Calculations on gaseous GeH2(NMe3)⁺ (doublet, cation of: dihydrido(trimethylamine)germanium) with ωB97X-D3(BJ) yield a zero-point energy of 3.797 eV.